Simulation summary

GdPd₂O₄ (I4₁/a) / DFT-r2SCAN / log moment slope with log volume: 0.02 / hydrostatic bulk modulus: 169 GPa
Sr₂CuF₈ (C2/m) / DFT-r2SCAN / log moment slope with log volume: 0.04 / hydrostatic bulk modulus: 59.0 GPa